Calculated properties

compound; space group; case; method; remark; energy of substitution [eV]
CdAs₂; #98; Ca substitutional on Cd (Ca_Cd), substitution level 1/16; r²SCAN+rVV10; doubtful: it includes the strain energy of another functional's geometry; -1.8
Cu₃SbS₄; #31; Si substitutional on Cu (Si_Cu) (site 1 of 2), substitution level 1/12; SevenNet-l3i5 (machine-learned potential); -; -0.8
KNa2CrO4; I-42m, no. 121; Rb dopant on a K site, 1 in every 4 substituted; HSE06; doubtful: it includes the strain energy of another functional's geometry; 0.0
K₂MgCl₂I₂; #139; Te substitutional on Cl (Te_Cl), substitution level 1/10; SCAN+rVV10; doubtful: it includes the strain energy of another functional's geometry; 3.8
Ti₂MoCu; #123; Mn substitutional on Ti (Mn_Ti), substitution level 1/16; MACE-MPA-0 (machine-learned potential); -; 0.5
Y8C3NSe4; R-3m; Te substituting for Se (site 1 of 2), 1 in 8; r²SCAN+D3(BJ)-ATM; doubtful: it includes the strain energy of another functional's geometry; 1.6
Sc₄As₃Te; #65; I substitutional on Te (I_Te), substitution level 1/4; OFR2; doubtful: it includes the strain energy of another functional's geometry; 0.8
Au₂ZnAt₄; #111; Hg substitutional on Zn (Hg_Zn), substitution level 1/4; r²SCAN+D3(BJ)-ATM; -; 0.7